compound  case  theory  remark  TS energy shift, covered minus clean surface, gas-referenced [eV]
reaction Ru(tmm)(CO)3* → Ru(CO)3* + tmm* on Ru(0001) precovered with 3.8 NH per nm²  1.59 nm² cell, tmm: trimethylenemethane  RPBE//rev-vdW-DF2  the barrier may be too high, as the path starts above the reactants' lowest state; DFT didn't follow the whole path; the clean surface's value is doubtful  0.87
surface reaction NH3_ads → NH2_ads + H_ads on Mo(110) with 1.1 × 10¹⁴ cm⁻² of preadsorbed C6H6  1.75 nm² cell  rev-vdW-DF2  this method missed its lab check on clean surfaces' barriers; the clean surface's cell may differ in width  0.10